ZnSi<sub>4</sub>P<sub>4</sub>Br<sub>2</sub> in R-3m, #166, temperature: 300 by Boltzmann equation in r2SCAN+rVV10 → mean lattice thermal conductivity at 300 K by the Boltzmann equation in r2SCAN 20.52 W/(m K)
Ge3As4O12 in P-43m by DFT (PBE) → density 2.45 g/cm³, energy above competing phases 91 meV/atom, cohesive energy 4.48 eV/atom
copper cadmium indium selenide (CuCd<sub>2</sub>InSe<sub>4</sub>) in I-4, #82 by r2SCAN+rVV10 → net magnetic moment 0.00 μB per atom
zinc chromium oxide (Zn<sub>2</sub>CrO<sub>4</sub>) in I-42d, #122 by r2SCAN+U → largest atomic moment 1.54 μB, magnetisation 0.00 T, lead of parallel spins over the best other order -1 meV per magnetic atom